Calculated properties

[RPBE on rescaled r²SCAN geometries] elemental rhodium (Fm-3m), freestanding 0.76-nm-thick (100)-oriented thin film, 4-atomic-layer slab, ordered N adsorption on the top side at a coverage of 6.9 × 10¹⁴ atoms/cm², conduction along [011] at 300 K (remark: not checked against measurements; for the clean film: functionals differ widely on its moments): ratio to the clean film's ballistic conductance (along the same crystal direction) = 0.618
[LAK + Boltzmann transport with a constant mean free path] B2 YIn (Pm-3m), cell and coordinates from the r²SCAN meta-GGA (remark: the same calculation in r2SCAN missed its lab check): apparent carrier density from the size of the mean Hall coefficient at 295 K = 0.964 ×10²² cm⁻³, Hall mobility at 295 K per nm of mean free path = 2.64 cm²/(V s)
[ωB97M-V//ωB97X-D3(BJ)] gaseous CoOCl2⁻, anion of: dichlorooxocobalt: ground-state spin multiplicity = 5
[RPBE//r²SCAN+rVV10] amorphous Al2O3 with 7.2 F per nm², reaction Al(CH3)* + 2 F* → Al vacancy + AlF2(CH3)(g) at a top Al atom (originally bonded to 2 O and 2 F), 1.11 nm² cell (remark: not checked against measurements; one patch of a glass that a learned potential made; the surface is metastable, as it has a lower form): desorption energy of the etch product = 1.55 eV
[detailed balance with unit sticking on optB88-vdW//rev-vdW-DF2] CH3OH on Ni-terminated δ-Ni2Si(100), indexed with b < a < c (remark: the same calculation in rev-vdW-DF2 missed its lab check on binding energies): log10 of the desorption rate constant in s⁻¹ (200 °C) = 7.6, log10 of the desorption rate constant in s⁻¹ (300 °C) = 9.0, log10 of the desorption rate constant in s⁻¹ (400 °C) = 10.0
[r²SCAN + Boltzmann transport with a constant mean free path] orthorhombic ScRuSi, r2SCAN cell and atomic positions, with c > a > b (remark: this method missed its lab check; so anisotropic that a polycrystal's value can lie far from the mean): ordinary weak-field Hall coefficient at 295 K (negative if electron-like) (field along a) = 3.22 ×10⁻¹⁰ m³/C, ordinary weak-field Hall coefficient at 295 K (negative if electron-like) (field along b) = 4.08 ×10⁻¹⁰ m³/C, ordinary weak-field Hall coefficient at 295 K (negative if electron-like) (field along c) = 4.59 ×10⁻¹⁰ m³/C, ordinary weak-field Hall coefficient at 295 K (negative if electron-like) (averaged over directions) = 3.96 ×10⁻¹⁰ m³/C
[CCSD(T)//ωB97X-D3(BJ)] gaseous Fe(CO)4, name: tetracarbonyliron (remark: not checked against measurements; a ground state's spin is unsure): vertical ionization energy = 8.18 eV
[r²SCAN] interstitial H in non-crystalline Ga2O3, in charge state +1, bonded as H–O(Ga)3 with O–Ga distances 1.91, 2.05, 2.30 Å, next O 1.94 Å from H (remark: a learned potential made the glass; this method's wavenumbers just missed their lab check): harmonic O-H stretch wavenumber = 3543 cm-1, O-H bond length = 0.976 Å, Bader charge of H = 0.60 e
[B3LYP-D4/C-PCM with no outer waters] [SbF3(OH)3]⁻ dissolved in water, singlet state, octahedral geometry: highest harmonic wavenumber = 3763 cm-1
[ωB97M-V//ωB97X-D3(BJ)] the gas-phase dissociation TiF4(CO)⁺ (in loosely held pieces) → TiF4⁺ + CO (remark: not checked against measurements; DFT may falsely share the charge between the ion's pieces): dissociation energy at 0 K = 2.12 eV
[HSE] calcium rhodium phosphide CaRh2P2 (I4/mmm), cell and coordinates from the r²SCAN meta-GGA: mean Fermi velocity = 4.47 ×10⁵ m/s
[r²SCAN+rVV10] lone Ru ad-atom on Mg(0001) (remark: this method missed its lab check on metal adatoms; functionals disagree on its spin; one such structure, met by chance): adsorption energy from the free atom, once it has entered or rearranged the surface = -4.474 eV
[transition-state theory on rev-vdW-DF2//r²SCAN+rVV10] pristine Cu(111), trimethoxy(propyl)silane adsorbed, in-plane cell area 1.48 nm² (remark: this method missed its lab check on desorption): Arrhenius activation energy of molecular desorption (250 °C) = 0.81 eV, log10 of the rate constant of molecular desorption in s⁻¹ (150 °C) = 9.0, log10 of the rate constant of molecular desorption in s⁻¹ (250 °C) = 10.9, log10 of the rate constant of molecular desorption in s⁻¹ (350 °C) = 12.1, log10 of the rate constant of molecular desorption in s⁻¹ (450 °C) = 13.0
[B3LYP-D4/C-PCM with 12 explicit outer waters] [Zn(CN)(H2O)5]⁺ cation in water, octahedral, singlet, ligand bound by 1 C; ligand, in any protonation state: cyanide: mean bond length from Zn to the ligand's C = 2.090 Å, mean bond length from Zn to water = 2.191 Å, number of hydrogen bonds donated to the outer waters = 10, number of hydrogen bonds accepted from the outer waters = 7
[rev-vdW-DF2//r²SCAN+rVV10] hydroxylated wurtzite ZnO(0001) (5.6 bridging OH nm⁻²), reaction O-H* + GaMe3 → O-GaMe2* + CH4 (first ligand exchange), in-plane supercell area 1.08 nm² (remark: r2SCAN+rVV10 missed its lab check on barriers; the polar slab has an unscreened field): transition-state energy (relative to the separated reactants) = -0.22 eV, reverse barrier (from the adsorbed products) = 1.70 eV
[r²SCAN with spin–orbit coupling + Boltzmann transport with a constant mean free path] hexagonal YPdAl, cell and coordinates from the r²SCAN meta-GGA (remark: the same calculation in r2SCAN missed its lab check; may not be converged; so anisotropic that a polycrystal's value can lie far from the mean): apparent carrier density from the size of the mean Hall coefficient at 295 K = 9.80 ×10²² cm⁻³, Hall mobility at 295 K per nm of mean free path = 0.479 cm²/(V s)
[a collision-limit estimate on PBE0-D3(BJ)] the gas-phase reaction SbMe2(NHtBu) → SbMe2 + NHtBu (remark: not checked against measurements): log10 of an upper bound on the high-pressure rate constant in s⁻¹ (200 °C) = -6.9, log10 of an upper bound on the high-pressure rate constant in s⁻¹ (300 °C) = -2.3, log10 of an upper bound on the high-pressure rate constant in s⁻¹ (400 °C) = 1.0
[PBE0-D4//rev-vdW-DF2] Os(C5H5)2 as a crystalline solid, molecular crystal, space group Pnma, 4 formula units per primitive cell, hypothetical packing copied from the Ru analogue (remark: the same calculation in rev-vdW-DF2 missed its lab check on differences between like compounds): static sublimation energy (no vibrations) = 88.4 kJ/mol, sublimation enthalpy at 298 K = 82.1 kJ/mol, D4 dispersion part of the static sublimation energy = 89.5 kJ/mol
[rev-vdW-DF2//r²SCAN+rVV10] OH-terminated amorphous SiO2 (4.1 OH nm⁻²), reaction [C4H7O2]* + Mo(CO)6 → [C4H7O2]Mo(CO)5* + CO at a full inhibitor layer of butanoic acid (bound by nPrCOOH + OH* → C4H7O2* + H2O; 3.4 per nm²), less one molecule per cell,, in-plane cell area 1.45 nm² (remark: not checked against measurements; a higher saddle may lie on the way; an unconfirmed saddle; one patch of a glass that a learned potential made; the slab has a lower form): transition-state energy (relative to the separated reactants) = 0.66 eV, activation barrier (from the adsorbed state) = 1.28 eV
[r²SCAN+rVV10] AlN(0001), with NH2 on three in four of the top Al atoms and NH3 on the rest, dimethylbis(methylcyclopentadienyl)hafnium adsorbed, 1.00 nm² cell (remark: not checked against measurements; the polar slab has an unscreened field): molecular adsorption energy (negative if bound) = -0.74 eV
[transition-state theory on CCSD(T)//PBE0-D3(BJ)] gas-phase reaction La(NEt2)3 → LaH(NEt2)2 + EtN=CHMe (remark: not checked against measurements; the saddle lies below the separated products): log10 of the high-pressure rate constant in s⁻¹ (200 °C) = 0.9, log10 of the high-pressure rate constant in s⁻¹ (300 °C) = 4.4, log10 of the high-pressure rate constant in s⁻¹ (400 °C) = 6.3
[ωB97M-V//r²SCAN+rVV10 with a CCSD(T) cluster correction] silicon (100)-(2×1) with a single hydrogen on each dimer atom, etch step (*Si)2(*SiH)Si(OH) + H2O(g) → (*Si)2Si(OH)2 + *SiH2 (H2O breaking the Si-Si dimer bond), 1.18 nm² slab cell (remark: r2SCAN+rVV10 missed its lab check on barriers): activation barrier (from the adsorbed state) = 1.45 eV, transition-state energy (relative to the separated reactants) = 1.04 eV, reverse barrier = 2.20 eV
[r²SCAN] a-GaZnO (Ga:Zn = 1:1), O vacancy (charge +1; the missing O was bonded to 2 Ga and 1 Zn; nearest metals Ga at 1.8 Å, Zn at 2.0 Å, Ga at 2.7 Å, Ga at 3.5 Å and Ga at 3.6 Å) (remark: not checked against measurements; a learned potential made the glass; this form is never the stable one in HSE06): standard deviation of the whole ESR pattern from In, Ga and H hyperfine splittings = 106.8 mT, standard deviation of the whole ESR pattern from In, Ga and H hyperfine splittings (without the nucleus that adds most) = 1.4 mT, participation ratio of the spin (as a share of a cell of about 160 atoms) = 0.027
[transition-state theory on HSE06-D3(BJ)//r²SCAN+rVV10] hydrogen-passivated (2×1) reconstruction of the silicon (001) surface, outside the reaction site, reaction Si2H6(g) → SiH3* + SiH3* (dissociative adsorption; SiH3 goes to the P atom and SiH3 to the Si atom) at the two atoms of one dimer (bare Si and bare P), in-plane supercell area 2.36 nm² (remark: r2SCAN+rVV10 missed its lab check on barriers): log10 of the rate constant of crossing the barrier in s⁻¹ (from the adsorbed state, 800 °C) = 10.0, log10 of the rate constant of crossing the barrier in s⁻¹ (from the adsorbed state, 1000 °C) = 10.4